First-principles data

H/Ge(100)-(2×1) (1 ML, one H per dimer atom), C atom (in C2H6In; bonded to 3 H and In; one of 2 alike) of reacted InMe3 (split into C2H6In (on Ge) and CH3 (on Ge)), adsorbate coverage of 0.78 per nm² by r2SCAN on r2SCAN+rVV10 geometries (remark: other products may be lower) -> Bader charge on C in the ground state -0.40 e, net Bader charge of the core-ionized carbon atom, core-hole charge included -1.22 e, extra electrons in the adsorbate's Bader volumes with the core hole relative to the ground state (overestimate of charge transfer) 0.34
OH- and H-passivated Si(100)-2×1 (one of each per dimer, OH lining one side of the row and H the other), C atom (in a molecule with no bond to the surface; bonded to N and 2 C; C-N 1.36 Å, C-C 1.39 to 1.41 Å) of intact adsorbed benzotriazole, adsorbate coverage of 0.85 per nm² by r2SCAN on r2SCAN+rVV10 geometries (remark: the surface is metastable, as it has a lower form) -> Bader charge on C in the ground state 0.28 e, net Bader charge of the core-ionized carbon atom, core-hole charge included -0.78 e, extra electrons in the adsorbate's Bader volumes with the core hole relative to the ground state (overestimate of charge transfer) 0.09
α-cristobalite SiO$_2$ (101) with silanol number α$_{OH}$ = 4.9 nm⁻² (single silanols), C atom (in a molecule with no bond to the surface; bonded to 2 H and 2 C; one of 5 alike) of intact adsorbed (1,5-cyclooctadiene)(ethylcyclopentadienyl)iridium, adsorbate coverage of 0.61 per nm² by r2SCAN on r2SCAN+rVV10 geometries -> Bader charge on C in the ground state 0.04 e, net Bader charge of the core-ionized carbon atom, core-hole charge included -1.08 e, extra electrons in the adsorbate's Bader volumes with the core hole relative to the ground state (overestimate of charge transfer) 0.04, difference between the highest and lowest initial-state C 1s shifts of like atoms 0.59 eV
clean (110) surface of molybdenum, C atom (bonded to H and 2 C, and to Mo of the surface) of intact adsorbed RuCp2, adsorbate coverage of 0.89 per nm² by r2SCAN on r2SCAN+rVV10 geometries (remark: partly dissociated, with a bond stretched by over 18%) -> Bader charge on C in the ground state -0.22 e, net Bader charge of the core-ionized carbon atom, core-hole charge included -1.23 e, extra electrons in the adsorbate's Bader volumes with the core hole relative to the ground state (overestimate of charge transfer) 0.90